Fe₂Na₃Se₄ (space group Pnma, No. 62) / r²SCAN / electron mass (along a): 7.2 m_e / electron mass (along c): 8.2 m_e / electron mass (along b): 9.1 m_e
BiAu₃Ca (space group Cmcm, No. 63) / r²SCAN / width of hyperbolic range: 0.00 eV / mean interband ε2 from 800 to 2500 nm: 43